| Compound | Symmetry | Method | Remark | net magnetic moment μ [μ_B/atom] |
|---|---|---|---|---|
| Sb2S | P-3m1, No. 164 | optB86b-vdW | - | 0.00 |
| defect chalcopyrite CdAl2S4 | I-4 | r2SCAN meta-GGA | - | 0.00 |
| Ba5CdTa36O96 | C2, No. 5 | r2SCAN meta-GGA | - | 0.00 |
| Ag2CdSiS4 | Pc, No. 7 | r2SCAN+rVV10 | - | 0.00 |
| RuTa3S8 | Imm2, No. 44 | r2SCAN meta-GGA | - | 0.00 |
| ZrCd8Zn7Si16P32 | I-4, No. 82 | r2SCAN meta-GGA | - | 0.03 |
| Ba7FeNb4V4O24 | C2 | HSE06 hybrid DFT | - | 0.00 |
| RuGe2 | C2/m, No. 12 | r2SCAN meta-GGA | - | 0.00 |
| rocksalt MnO | Fm-3m, No. 225 | r2SCAN meta-GGA | - | 0.00 |
| orthorhombic Al2Mo3O12 | - | r2SCAN+U | - | 0.00 |
| CsCl-type MgRh | - | r2SCAN meta-GGA | - | 0.00 |
| Gd3CuO6 | Cmc21, No. 36 | r2SCAN+U | the magnetic order is undecided | 1.90 |
| Pr24Mg7Hf | P4/mmm, No. 123 | r2SCAN meta-GGA | 4f moments left out | 0.00 |
| RbCuIn6 | P4/mmm, No. 123 | r2SCAN meta-GGA | - | 0.00 |
| Cu2ZnGeTe3S | Cm, No. 8 | HSE06+D3 | - | 0.00 |
| CuGePS | Pca21 | r2SCAN+rVV10 | - | 0.00 |